Computed values

single W atom adsorbed on Ti(0001) at a biaxial strain of −3%; GGA-PBEsol (remark: functionals disagree on its spin; the clean slab's structure differs between functionals); nearest-neighbour distance to Ti at the saddle point for the most facile hop 2.29 angstrom; height above the topmost atom of the clean surface at the saddle point of the lowest-barrier hop 1.25 angstrom; Hirshfeld spin moment (absolute value) of the diffusing adatom at the top of the lowest hopping barrier 0.00 μB